DFT results

With PBEsol+DMFT, we obtain for Ni2Pd2Fe6CoMn in Pm, monoclinic a largest local d moment surviving at long times in the paramagnet of 2.280 μB and a largest equal-time local magnetic moment of any d shell of 2.904 μB.
Calculations on a (1 1 0)-oriented surface of CrW in Pm-3m, cubic (film 4.2 angstroms in thickness) with PBEsol+DMFT yield a largest local d moment surviving at long times in the paramagnet of 0.333 μB, a largest equal-time local magnetic moment of any d shell of 1.983 μB and a quasiparticle mass enhancement 1/Z of 1.233.